Sb1 Se1 (space group #8) by rev-vdW-DF2 => cell length a 5.709 Å, lattice parameter b 14.17 Å, unit cell dimension c 3.978 Å, calculated density 5.772 g/cm^3, nearest-neighbor distance averaged over all atoms 2.713 Å, mean separation ⟨d⟩ between selenium and its 2 closest neighbors 2.722 Å
CdHgZn3Te5 (cadmium mercury zinc telluride) (space group #8) by PBEsol => minimum optical phonon frequency ω_min at the Γ point (imaginary modes negative) 26.33 cm⁻¹
intermetallic AgCu5(010) surface (space group #65), 16.4 Å film by BEEF-vdW => calculated energy gap 0.0 eV
Hf2TaS4Se2 (space group P-3m1), Sb substituting for S (site 2 of 2), 1 in 16 by r²SCAN+D3(BJ) => cell length a 3.583 Å, unit cell dimension c 18.16 Å, average nearest-neighbor distance at the 3-coordinate dopant site 2.889 Å, relative change in volume per atom 0.902 %
intermetallic Sc4Pt3Sn (space group #25) by TM => density of states within about 0.4 eV of the Fermi energy 0.677 states/eV per atom
intermetallic LaIrAl2(110) surface (space group #63), 7.8 Å film by optB88-vdW (remark: doubtful: it includes the strain energy of another functional's geometry) => E_surf 1.6 J/m²
Sr3BiO6 (strontium bismuth oxide) (space group #148) by r2SCAN => cell length a 6.207 Å, unit cell dimension c 14.78 Å
Sc2In2GaN5 (scandium indium gallium nitride) (space group #12) by HISS => calculated minimum direct energy gap 3.318 eV
intermetallic Mg5AgIn4(110) surface (space group #123), 4.6 Å film by HSEsol => density of states within about 0.2 eV of the Fermi energy 0.302 states/eV per atom
intermetallic TaVPt6 (space group #25) by OFR2 (remark: doubtful: it includes the strain energy of another functional's geometry) => ΔE_mix vs. Pmmn VPt3 and Pmmn TaPt3 4.983 meV per atom
Ba3Ga2Si4 (barium gallium silicide) (space group #12), Ga-site Cu, 1 in 6 by HSE06 => density of states within about 0.4 eV of the Fermi energy 0.341 states/eV per atom
Mg2YCu2Ge2 (magnesium yttrium copper germanide) (space group #166), (11-20) surface, 6.3 Å film by LDA (remark: doubtful: the cells may differ in a second way, such as a distortion that only some of them made, so their differences needn't come from the stated change) => density of states within about 0.2 eV of the Fermi energy 0.497 states/eV per atom
Al1 As2 Ga3 Sb2 (space group #35), neutral vacancy on the As sublattice, 32-atom cell by TASK => calculated largest energy gap near the Fermi level 0.246 eV, calculated energy gap between occupied and unoccupied states 0.000 eV
CoPd12In3 (space group P4/mmm), neutral Pd vacancy (site 3 of 5), 32-atom cell, from the pure elements by MACE-MPA-0 (machine-learned potential) => energy of formation 1.1 eV
YbVO4 (ytterbium vanadium oxide) (space group #141), (100) surface, 3.5 Å film by r2SCAN => magnetic moment per atom 0.2 μ_B/atom
intermetallic CaPd4Sn2(101) surface (space group #140), 14.5 Å film by HSE06 => work function 4.1 eV